Computed values

Al16 Ir7 Ti6 in Fm-3m, neutral O interstitial defect, 29-atom host supercell, chemical potentials taken from the elemental phases; optB86b-vdW (remark: doubtful: it includes the strain energy of another functional's geometry); formation energy: -5.11 eV